DFT results

Calculations on ordered In₀.₂₅Ga₀.₂₅Al₀.₅P [R3m] (-3% equibiaxial strain in (0001)) with HSE06 yield a calculated energy gap of 1.5 eV.

With PBEsol, we obtain for WMoN2 [P63/mmc] (-0.75% uniaxial strain along [0001]) a density of states within about 0.2 eV of the Fermi energy of 0.350 states/eV per atom, a strain energy of 1.277 meV/atom and an applied uniaxial stress (σ > 0 for tension) of -5.220 GPa.

With rSCAN, we obtain for Gd₂SSe₂ [P-6m2] a net magnetic moment μ of 2.8 μB/atom.

With PBE, we obtain for Ti2Ag [I4/mmm] (on the lattice of Zr2Ag) (remark: doubtful) a density of states within about 0.2 eV of the Fermi energy of 0.741 states/eV per atom.

With rev-vdW-DF2, we obtain for H12CuSnN2O6 [P-1] (-3% biaxial strain in the (100) plane) (remark: doubtful) a hole conductivity effective mass (directional harmonic mean) of 2.727 mₑ.

With PBE, we obtain for rutile VO2 [P42/mnm] (+2.4% biaxial strain in the (001) plane) a net magnetic moment μ of 0.3 μB/atom.

Calculations on ZrCl₄ [P2/c] (strained +2.25% in shear between [010] and [001]) with LDA yield a strain energy of 0.465 meV/atom and a σ_shear of 0.267 GPa.

With PBE, we obtain for BaYAg₂O₅ [P4/mmm] (in the unit cell of BaYCu₂O₅) a density of states within about 0.2 eV of the Fermi energy of 0.278 states/eV per atom.

Calculations on ordered KTa₀.₅Nb₀.₅O₃ [Pm] (-4.5% biaxial strain parallel to (001), zero out-of-plane strain) with PBE (remark: doubtful) yield a hole conductivity effective mass (directional harmonic mean) of 1.354 mₑ.

Calculations on Hf3TiB4 [Cmmm] with PBEsol yield a volume of 13 Å³/atom.

With PET-OMat-S (machine-learned potential), we obtain for CoPtFe [I4mm] a Hill-averaged shear modulus GH of 39.69 GPa, a Hill-averaged Young's modulus of 111.0 GPa, an elastic modulus C11 of 266.7 GPa, an elastic modulus C12 of 94.47 GPa, an elastic modulus C13 of 185.0 GPa and an elastic modulus C33 of 202.4 GPa.

With PET-OMAD-S (machine-learned potential), we obtain for TaWN2 [Imm2] a volume of 10 Å³/atom.

With r2SCAN, we obtain for RbMnCrF₆ [Imma] a maximum site-projected spin moment of 4.600 μ_B.

With HSE06@PBE, we obtain for ordered Ba₀.₅Ca₀.₅ZrO₃ [P4/mmm] (in the unit cell of SrCaZr₂O₆) a calculated energy gap of 5.2 eV.

With r2SCAN, we obtain for MoCo [R-3m] (+1.5% biaxial strain in the (0001) plane) a density of states within about 0.4 eV of the Fermi energy of 0.874 states/eV per atom and a maximum site-projected spin moment of 1.732 μ_B.

With PBEsol, we obtain for NaScF₄ [P-6] (+2% equibiaxial strain in (11-20)) (remark: doubtful) a hole conductivity effective mass (directional harmonic mean) of 6.029 mₑ.

With PBE, we obtain for K₅Sr₂Sb₃ [I4/mmm] a calculated Eg^dir of 0.500 eV.

Calculations on BaCuSF [P4/nmm] with WC yield a lowest optical-branch frequency at the BZ center (negative for an imaginary mode) of 75.16 cm-1.

Calculations on Pt₃IrGe₂Si₂ [Pm] (+1.5% equibiaxial strain in (010)) with PBEsol yield a density of states within about 0.2 eV of the Fermi energy of 0.253 states/eV per atom, a strain energy of 4.511 meV/atom and a mean biaxial stress (tension positive) of 3.224 GPa.

Calculations on Sb4SeTe5 [Cm] with vdW-DF-C09 yield a volume of 31 Å³/atom.

With HSE06, we obtain for a 2D form of Sb₂SeTe₂ (strained +3% along both in-plane axes) a calculated Eg^dir of 1.139 eV.

Calculations on Ca₂P [R-3m] (-0.5% equibiaxial strain in (0001)) with r2SCAN+D3(BJ) yield a density of states within about 0.2 eV of the Fermi energy of 0.495 states/eV per atom, a Fermi-surface average of vF of 3.581 10⁵ m/s, a strain energy of 0.460 meV/atom and a mean biaxial stress (tension positive) of -0.394 GPa.

With EAM (force field), we obtain for CoAg₂Cu [P-6m2] a bulk modulus B0 of 130 GPa.

Calculations on ordered W₀.₅Mo₀.₅S₁.₅Se₀.₅ [P3m1] (-3% equibiaxial strain in (0001)) with PBE yield a calculated Eg^dir of 1.712 eV.